We ran HSE06+BSE on caesium tetrafluoroaluminate in P4/mmm, tetragonal (in the RbAlF4 lattice) and found that its binding energy of the lowest direct exciton is 1.296 eV, its energy of the lowest bright exciton is 8.829 eV and its refractive index at 589 nm with excitons is 1.562.
When calcium dioxide in Immm, orthorhombic is calculated with HSE06+BSE, the binding energy of the lowest direct exciton is 2.234 eV.
When LiAuO2 in Cmcm, orthorhombic is calculated with HSE06+BSE, the binding energy of the lowest direct exciton is 1.189 eV.
We ran HSE06+BSE on SrBO3 in P1, triclinic (in the BaBO3 lattice) and found that its binding energy of the lowest direct exciton is 3.693 eV and its energy of the lowest bright exciton is 4.698 eV.